ωB97X-D3(BJ) run on gas-phase ligand exchange Ti(N(CH3)2)3Cp + AlH3 → TiH(N(CH3)2)3 + AlH2Cp finished: Ti-C distance (reacting bond in the first reactant) = 2.39 Å, Ti-C Mayer bond order (reacting bond in the first reactant) = 1.74, Hirshfeld charge on the Ti in the first reactant = 0.44 e, Al-H distance (reacting bond in the second reactant) = 1.59 Å, Al-H Mayer bond order (reacting bond in the second reactant) = 0.95, Hirshfeld charge on the Al in the second reactant = 0.49 e